Simulation summary

| formula | case | method | remark | result |
|---|---|---|---|---|
| a-InGaZnO (In:Ga:Zn = 5:1:3) | Zn atom (bonded to 4 O at 1.90 to 2.02 Å), non-defective cell, melt-quench realization 3 | r2SCAN with semicore states | such values missed their lab check; a learned potential made the glass | quadrupole coupling C_Q of ⁶⁷Zn 23.0 MHz |
| Ti-terminated C49 TiSi2(010) / 7 atomic planes of N-terminated rock-salt TiN(111) / Ti-terminated C49 TiSi2(010) junction | bottom-to-top order, commensurate at 3:5:3 surface unit cells, ≤2.2% strain, close-packed directions aligned | PBEsol + Landauer transport | the same calculation in r2SCAN missed its lab check on sharp joins of pure metals; an idealized interface; may not be converged; a lower structure may exist | specific resistance 10.7 fΩ m²; mean electron reflection probability 71.3 %; Landauer conductance per area 0.06646 ×10¹⁵ S/m² |